{"compound": "Tl2MnSiTe4", "space_group": "I-42m, #121", "method": "DFT (LDA)", "highest spin magnetic moment among all atomic sites [Bohr magnetons]": 4.637}
{"compound": "Nb6MoPd", "space_group": "Cmmm", "method": "DFT (r2SCAN)", "ρ_calc [g/cm3]": 9.126, "mean nearest-neighbor separation [angstrom]": 2.803}
{"compound": "GeSe2 (germanium diselenide)", "space_group": "I-42d, #122", "system": "+2.4% biaxial strain in the (001) plane", "method": "hybrid DFT (HSE06)", "average volume per atom [Å³/atom]": 29.3}
{"compound": "Cs2GeClBr3", "space_group": "Immm, #71", "system": "-2% biaxial strain in the (001) plane", "method": "SCAN+rVV10", "conduction-band effective mass [mₑ]": 0.15}
{"compound": "KAlSe2", "space_group": "I4/mcm, #140", "system": "-2.4% biaxial strain in the (001) plane", "method": "MACE-MPA-0 (machine-learned potential)", "average volume per atom [Å³/atom]": 26.0}
{"compound": "CsAlS2", "space_group": "C2/c, #15", "method": "HLE17", "conduction-band effective mass [mₑ]": 0.40}
{"compound": "MnPtZn2", "space_group": "P4/mmm, #123", "system": "at 2.5 GPa", "method": "hybrid DFT (HSE06)", "average volume per atom [Å³/atom]": 14.6}
{"compound": "Pt2Pd3Cu", "space_group": "P4/mmm, #123", "method": "DFT-PBEsol", "average volume per atom [Å³/atom]": 14.2}